First-principles data

At the HSE06 level, an interstitial tantalum atom in As2Se3 (C2/m, No. 12) (using elemental reference phases for the atomic chemical potentials) (remark: a lower state may be missing; the guest may have taken a host atom's site; an unsure finite-size correction; a hybrid suits this metal reservoir poorly; not checked against measurements) shows a formation energy with Fermi level at valence band top (charge +5) of -2.58 eV.